{"compound": "Al6Ni", "space_group": "R-3, #148", "system": "(11-20) face, 11.0 Å slab", "method": "DFT-LDA", "density of states within about 0.2 eV of the Fermi level [states/eV per atom]": 0.386}
{"compound": "AgHfZn", "system": "thin film exposing the (11-20) face, thickness ≈ 9 Å", "method": "HISS", "density of states within about 0.2 eV of the Fermi level [states/eV per atom]": 0.667}
{"compound": "Ag2La3Zn", "space_group": "P4/mmm, #123", "method": "DFT (PBEsol)", "density of states within about 0.2 eV of the Fermi level [states/eV per atom]": 1.040}
{"compound": "Al8Rh", "space_group": "I4/mmm, #139", "system": "(101) face, 10.7 Å slab", "method": "HSE06 hybrid DFT", "density of states within about 0.2 eV of the Fermi level [states/eV per atom]": 0.336}
{"compound": "IrRu2Si3", "space_group": "P4/mmm, #123", "method": "r2SCAN+SOC", "density of states within about 0.2 eV of the Fermi level [states/eV per atom]": 0.489}
{"compound": "Al5Ni2Ti", "system": "thin film exposing the (100) face, thickness: approx. 8 Å, indexing: ordered cell, substitution: Pt for outermost Al", "method": "OFR2", "density of states within about 0.2 eV of the Fermi level [states/eV per atom]": 0.779}
{"compound": "RbO2 (rubidium superoxide)", "space_group": "C2/c, #15", "system": "(010) face, 9.0 Å slab", "method": "r2SCAN+D3(BJ)", "density of states within about 0.2 eV of the Fermi level [states/eV per atom]": 1.659}
{"compound": "Ir2RuSi2", "space_group": "P-3m1, #164", "system": "(0001) face, 10.2 Å slab", "method": "DFT (PBEsol)", "density of states within about 0.2 eV of the Fermi level [states/eV per atom]": 0.603}
{"compound": "Mn4P2Sc", "space_group": "P42/mnm, #136", "system": "(100) face, 13.5 Å slab", "method": "r2SCAN-L", "remark": "doubtful", "density of states within about 0.2 eV of the Fermi level [states/eV per atom]": 0.834}
{"compound": "epsilon-dititanium nitride", "space_group": "P42/mnm, #136", "method": "BEEF-vdW", "density of states within about 0.2 eV of the Fermi level [states/eV per atom]": 0.490}
{"compound": "GaRuSr", "space_group": "P4/nmm, #129", "system": "(101) face, 15.1 Å slab", "method": "optB88-vdW", "density of states within about 0.2 eV of the Fermi level [states/eV per atom]": 0.583}
{"compound": "GaNb6Pt", "space_group": "I4/mmm, #139", "system": "(100) face, 11.9 Å slab", "method": "HSE12s", "density of states within about 0.2 eV of the Fermi level [states/eV per atom]": 0.802}
{"compound": "PdNi4Cu4", "space_group": "I4/mmm", "system": "(100) surface, 7.6 Å film", "method": "r2SCAN+rVV10", "density of states within about 0.2 eV of the Fermi level [states/eV per atom]": 0.742, "spin polarisation near the Fermi level [%]": -60.54, "largest spin moment on one atom [μB]": 0.852}
{"compound": "Cu4Sc3Si2", "space_group": "P-62m, #189", "method": "WC", "density of states within about 0.2 eV of the Fermi level [states/eV per atom]": 0.552}
{"compound": "BaInPt2", "space_group": "R-3m, #166", "system": "(11-20) face, 9.3 Å slab", "method": "MVS", "remark": "doubtful", "density of states within about 0.2 eV of the Fermi level [states/eV per atom]": 0.423}
{"compound": "Au4In2Sb", "space_group": "R-3m, #166", "method": "DFT-LDA", "density of states within about 0.2 eV of the Fermi level [states/eV per atom]": 0.411}